Simulation summary

| Compound | Symmetry | Method | Remark | ΔE$_f$ [eV atom⁻¹] | measured |
|---|---|---|---|---|---|
| CaOs$_4$Sb$_{12}$ skutterudite | - | WC | doubtful: it includes the strain energy of another functional's geometry | -0.06 | - |
| rhombohedral Ni1 Si4 Ta1 | R$\bar{3}$m | r²SCAN | doubtful: it includes the strain energy of another functional's geometry | -0.19 | - |
| monoclinic As1 In5 N1 P3 | Cm | PET-OMat-S (machine-learned potential) | - | -0.11 | - |
| 4H-SiC | - | PBEsol | - | -0.25 | formation enthalpy -66.6 kJ/mol (4H) |
| tetragonal ordered Hg$_{0.2}$Zn$_{0.8}$Te | I$\bar{4}$ | r²SCAN | - | -0.49 | - |
| monoclinic Ga1 In5 N6 | Cm | PBE | - | 0.05 | - |
| WMoS4 | P-6m2 | r²SCAN+rVV10 | - | -1.03 | - |
| trigonal O5 Pb2 Si1 Zn1 | P3m1 | rev-vdW-DF2 | - | -1.26 | - |
| monoclinic Al1 Cu1 O8 W2 | P2 | PBEsol | - | -2.12 | - |
| rhombohedral C3 Si2 | R$\bar{3}$m | rev-vdW-DF2 | doubtful: it includes the strain energy of another functional's geometry | 0.47 | - |
| BaAuInAs2 | P3m1 | MACE-MPA-0 (machine-learned potential) | - | -0.59 | - |
| orthorhombic O8 Si3 Zr1 | Cmmm | SevenNet-l3i5 (machine-learned potential) | - | -2.06 | - |